Simulation summary

[r2SCAN] orthorhombic PrSiP3 (Pna2_1, orthorhombic) (remark: 4f levels left out): theoretical band gap = 0.49 eV
[r2SCAN] low-pressure Mg3BN3: pressure derivative of the band gap = 12.3 meV/GPa, theoretical derivative of the band gap with respect to ln V = -1.33 eV, theoretical dE_g^dir/d ln V = -1.33 eV, bulk modulus = 108 GPa
[HSE06] orthorhombic TiZnSr2S5 (Cmc2_1, orthorhombic): theoretical band gap = 1.28 eV
[r2SCAN+rVV10 shifted to the HSE06 gap] orthorhombic HgGdKTe3 (Cmcm, orthorhombic): theoretical offset of the absorption onset above the band gap = 0.21 eV, absorption threshold for vertical transitions at α = 10 μm⁻¹ = 2.49 eV, direct absorption coefficient at 589 nm = 4.5 per μm, theoretical maximum power conversion efficiency of a 0.5 μm thick solar cell from direct absorption = 24.4 %
[r2SCAN] hexagonal Ga5IrSc3 (P-62m, hexagonal): theoretical band-gap energy (incl. SOC) = 0.00 eV
[r2SCAN] orthorhombic Pt8La2Sb (Amm2, orthorhombic): bulk modulus K = 156 GPa
[r2SCAN] monoclinic ZnIr2Mg (C2/m, monoclinic): abs(C_Q) for Zn = 22.8 MHz, maximum zinc nuclear quadrupole resonance (NQR) frequency = 6.82 MHz
[r2SCAN+rVV10] tetragonal Bi2Au4Ba (I4/mmm, tetragonal): N(E_F) = 0.36 per eV per atom
[r2SCAN+rVV10 shifted to the HSE06 gap] trigonal SnInBiBr6 (P-31c, trigonal): theoretical offset of the absorption onset above the band gap = 0.14 eV, absorption threshold for vertical transitions at α = 10 μm⁻¹ = 3.04 eV, direct absorption coefficient at 589 nm = 0.65 per μm, theoretical maximum power conversion efficiency of a 0.5 μm thick solar cell from direct absorption = 17.1 %
[r2SCAN] tetragonal Ni2LaSi2N (I4/mmm, tetragonal): volume-normalized absorption cross section of a small nanosphere in water (400–700 nm) = 18 μm²/μm³, volume-normalized absorption cross section of a small nanosphere in water (700–1350 nm) = 12 μm²/μm³
[r2SCAN+rVV10] orthorhombic C9H12N4S2 (Fdd2, orthorhombic): valence-band separation E_v1 − E_v2 = 0.00 eV
[r2SCAN+rVV10 shifted to the HSE06 gap] monoclinic ScPaSr2Sb4 (P2/m, monoclinic): real part of the refractive index at 589 nm with the electric field 9° off the a axis = 3.21, n (E ∥ b, λ = 589 nm) = 3.50, refractive index n for 589 nm light polarised almost normal to the a–b plane = 3.36
[r2SCAN+rVV10] monoclinic Ba2AsSe4 (P2_1/m, monoclinic): Ba 5p orbital occupancy per atom = 6.0, band center ε_5p − E_F of occupied Ba states = -13.25 eV, As 4s orbital occupancy per atom = 1.7, band center ε_4s − E_F of occupied As states = -11.88 eV, As 4p orbital occupancy per atom = 2.9, Se 4p orbital occupancy per atom = 4.9
[r2SCAN] monoclinic TaLaSr2O6 (P2_1/c, monoclinic): valence-band separation E_v1 − E_v2 = 0.00 eV
[r2SCAN] Ti6PdBi (Pm-3): absolute local spin moment on Ti including SOC = 0.30 Bohr magnetons
[r2SCAN] CaAg3Rh4O12 (Im-3): Ag 4d orbital occupancy per atom = 9.2, band center ε_4d − E_F of occupied Ag states = -4.63 eV, Rh 4d orbital occupancy per atom = 7.1, band center ε_4d − E_F of occupied Rh states = -3.23 eV, O 2p orbital occupancy per atom = 4.9, band center ε_2p − E_F of occupied O states = -4.32 eV
[r2SCAN] hexagonal IrRhTi (P6_3/mmc, hexagonal): imaginary part of the interband dielectric function at 0.5 eV = 52, imaginary part of the interband dielectric function at 0.75 eV = 36, imaginary part of the interband dielectric function at 1 eV = 17, imaginary part of the interband dielectric function at 1.25 eV = 15, imaginary part of the interband dielectric function at 1.5 eV = 22, imaginary part of the interband dielectric function at 2 eV = 39
[r2SCAN] tetragonal Ga2CuAsSe2 (I-4m2, tetragonal): Pugh's ductility index (B/G) = 1.95, P-wave velocity V_P = 4.66 km s⁻¹, shear sound velocity = 2.57 km s⁻¹, mean sound speed = 2.87 km s⁻¹, Debye temperature = 304 K, minimum phonon thermal conductivity = 0.69 W/mK
[r2SCAN+rVV10] monoclinic C12H6MnN2O4 (C2/c, monoclinic): energy separation to the next valence band of the same spin = 0.00 eV
[r2SCAN] orthorhombic Ta2BiO6F (Imma, orthorhombic): Pugh's ductility index (B/G) = 1.61, P-wave velocity V_P = 5.76 km s⁻¹, shear sound velocity = 3.36 km s⁻¹, mean sound speed = 3.73 km s⁻¹, Debye temperature = 457 K, minimum phonon thermal conductivity = 1.2 W/mK
[r2SCAN+SOC] tetragonal PbAg2F4 (I4_1/amd, tetragonal): VB spin splitting = 0.00 meV, k-linear spin-splitting coefficient of the valence band = 0.00 eV Å, conduction-band spin splitting Δ_c = 0.00 meV, conduction-band spin-splitting coefficient α = 0.00 eV Å
[r2SCAN] orthorhombic Au3Ba2Ge (Pmm2, orthorhombic): imaginary part of the interband dielectric function at 3 eV = 5.0, imaginary part of the interband dielectric function at 5 eV = 7.0
[r2SCAN] hexagonal TlMgCe (P-62m, hexagonal): log-log slope of magnetic moment versus volume = 0.15, bulk modulus = 50.3 GPa
[r2SCAN] Ti4Ru3Al (Pmmm): R at λ = 450 nm = 57 %, R at λ = 550 nm = 57 %, R at λ = 633 nm = 57 %, R at λ = 650 nm = 57 %
[r2SCAN] tetragonal Pt2IrRh5 (I4/mmm, tetragonal): average volume of rhodium atoms by Bader partitioning = 13.3 Å^3, average volume of iridium atoms by Bader partitioning = 15.1 Å^3, average volume of platinum atoms by Bader partitioning = 15.8 Å^3
[r2SCAN] BaInIrO6 (P312): resistivity–mean free path product along the worst axis = 90.7 ×10⁻¹⁶ Ω m²
[r2SCAN] LiAc4PtO8 (Cmmm): highest spin moment in any atom-centred sphere = 0.37 Bohr magnetons
[r2SCAN+rVV10] gamma-In2Se3: conduction-band effective mass parallel to the ab plane = 0.15 m0, electron effective mass along c = 0.18 m0 [experiment: In2Se3 (phase not stated): electron mass 0.24 m_e]
[HSE06] tetragonal YSeS (I4/mmm, tetragonal): theoretical band gap = 0.00 eV
[r2SCAN+rVV10] monoclinic C8H16FeN4Na2O4S2 (P2_1/c, monoclinic): energy above the hull (EAH) = 220 meV atom⁻¹, cohesive energy = 4.27 eV per atom, crystal density = 1.79 g cm⁻³
[r2SCAN+rVV10] triclinic Al3(PO4)2F3·7H2O (P-1, triclinic): single-crystal elastic constant C45 = -4.6 GPa, single-crystal elastic constant C46 = -2.6 GPa, single-crystal elastic constant C56 = -5.5 GPa
[r2SCAN] tetragonal Zn2TiSc (P4/mmm, tetragonal): volume-normalized absorption cross section of a small nanosphere in water (400–700 nm) = 16 μm²/μm³, volume-normalized absorption cross section of a small nanosphere in water (700–1350 nm) = 5.1 μm²/μm³